Computed values

crystal, system, functional, remark, TS energy vs. gas-phase reactant [eV]
dissociation of adsorbed HCHO into adsorbed CH2 and O on CH2CHCHCH2-precovered Mo(110) (1.8 CH2CHCHCH2 per nm²), 1.12 nm² cell, r2SCAN+rVV10//rev-vdW-DF2, the same calculation in rev-vdW-DF2 missed its lab check on clean surfaces' barriers; the layer has a lower arrangement that the search missed; any barrier to entering the layer is left out, -2.22
dissociation of adsorbed NH3 to adsorbed NH2 and H on Ir(211) with 1.6 preadsorbed acetylacetonate ligands per nm², "1.82 nm² cell, acac: acetylacetonate", r2SCAN+rVV10//rev-vdW-DF2, the same calculation in rev-vdW-DF2 missed its lab check on clean surfaces' barriers; the layer has a lower arrangement that the search missed; counts from the reactant's rearranged layer; the search may have missed a lower arrangement of the layer; any barrier to entering the layer is left out, -0.47